With r2SCAN, we obtain for the (100) face of HfNiGe2 (space group Pmn2_1) (7.8 Å film) a mean nearest-neighbour distance of 2.457 Å, a slab thickness d between the centres of the outermost atoms of 6.287 Å and a minimum interatomic distance of 2.278 Å.

Calculations on a sheet of WMoS2Te2 (space group Pm) (1 layer) with r2SCAN+rVV10 yield a mean nearest-neighbour distance of 2.501 Å, a z_max − z_min of the atomic positions of 3.866 Å, a lattice parameter along the a axis of 3.346 Å and a cell parameter along the b axis of 5.729 Å.

Calculations on the (100) face of Y2Pt2In (space group P4/mbm) (7.7 Å film) with r2SCAN yield a mean nearest-neighbour distance of 2.849 Å, a slab thickness d between the centres of the outermost atoms of 6.181 Å and a minimum interatomic distance of 2.807 Å.

Calculations on the (001) face of La3PSe2 (space group Immm) (19.2 Å film) with r2SCAN yield a mean nearest-neighbour distance of 2.978 Å, a slab thickness d between the centres of the outermost atoms of 17.42 Å and a minimum interatomic distance of 2.847 Å.

Calculations on the (001) face of CoPd2 (space group Immm) (12.1 Å film) with r2SCAN yield a mean nearest-neighbour distance of 2.643 Å, a slab thickness d between the centres of the outermost atoms of 10.87 Å and a minimum interatomic distance of 2.632 Å.

Calculations on the (11-20) face of TaW4Mo (space group P-3m1) (11.2 Å film) with r2SCAN yield a mean nearest-neighbour distance of 2.701 Å, a slab thickness d between the centres of the outermost atoms of 9.046 Å and a minimum interatomic distance of 2.657 Å.

Calculations on the (110) face of MgPd8 (space group I4/mmm) (11.7 Å film) with r2SCAN yield a mean nearest-neighbour distance of 2.737 Å, a slab thickness d between the centres of the outermost atoms of 9.727 Å and a minimum interatomic distance of 2.723 Å.

With r2SCAN, we obtain for the (11-20) face of CsClF6 (space group R-3m) (5.7 Å film) a mean nearest-neighbour distance of 1.946 Å, a slab thickness d between the centres of the outermost atoms of 5.631 Å and a minimum interatomic distance of 1.739 Å.